Calculations on Ca15Ge8O32Si (space group P1, No. 1) (element: Ge) with DFT-r2SCAN yield a mean screening shift of Ge 3d5/2 of 1.36 eV.